a-InGaZnO₄ obtained at a quenching rate of 270 K ps⁻¹, O atom (bonded to 2 In and 1 Ga at 1.84 to 2.14 Å), non-defective cell, melt-quench realization 5; r²SCAN (remark: such values missed their lab check; a learned potential made the glass); quadrupole coupling C_Q of ¹⁷O 6.09 MHz; field-gradient asymmetry η 0.08